pristine tantalum (110) substrate, surface Ta atom (bonded to 10 Ta, and to O of the adsorbate; 0.1 Å above the adsorbate-free surface's top heavy atom; one of 2 alike) beside the adsorbed product of the step OMe* → H2C=O* + H* (earlier: OMe is adsorbed alone), coverage 0.81 × 10¹⁴ cm⁻² by PBEsol ΔSCF on r2SCAN+rVV10 geometries (remark: the product may have lower forms) => core-level Ta 4f7/2 binding energy (from the Fermi level, calibrated to one measured line) 22.25 eV, core-level Ta 4f7/2 binding-energy shift (relative to the substrate's own line) 0.68 eV